Mg3Ag4In [R-3m]; DFT (r2SCAN); mean Bader basin volume (Mg): 6.3 Å³; mean Bader basin volume (Ag): 26.7 Å³; mean Bader basin volume (In): 21.2 Å³